According to binary-encounter-Bethe (BEB) theory on G0W0 levels//ωB97X-D3(BJ), gaseous MoOClBr (name: bromochlorooxomolybdenum) (remark: not checked against measurements) has a maximum total electron-impact ionization cross section of 13.6 Å² and an electron energy at the peak of the ionisation cross section of 71 eV.

According to binary-encounter-Bethe (BEB) theory on G0W0 levels//ωB97X-D3(BJ), gaseous SiCl2(py) (name: dichloro(pyridine)silicon) (remark: this method missed its lab check) has a maximum total electron-impact ionization cross section of 23.8 Å².